DFT results

Within DD-PBE0 on HSE06 geometries, S on Ge's site next to a vacancy of Ge in diamond-cubic Ge [Fd-3m] (at the measured lattice, charge -1, spin 1/2, about Cs symmetry, nucleus: Ge with 4 Ge at 2.46 to 2.53 Å, 2.53 Å from the atom with the most spin, mean of 2 alike) (remark: probably depends on the cell's size; sensitive to the k-mesh) is found to have a spin density integrated over the atom's Voronoi cell of 0.061 electrons.

The Sc_Hf–H_i pair in ordered Hf0.5Zr0.5O2 [Pc] (polar orthorhombic phase, Hf and Zr in alternate (001) planes, charge +1, spin 1/2, about C1 symmetry, nucleus: Sc with 7 O at 2.05 to 2.32 Å and 1 H at 2.28 Å, part of the defect, 2.15 Å from the atom with the most spin) was studied in DD-PBE0 on HSE06 geometries, where its spin density integrated over the atom's Voronoi cell equals -0.012 electrons.